Simulation summary

At the DFT-r2SCAN level, Mn6Mo2W intermetallic (Fmmm) (remark: doubtful: the cell and its end members may not have kept one structure) shows a mixing enthalpy with respect to I4/mmm Mn2Mo and I4/mmm Mn2W of 1.552 meV/atom.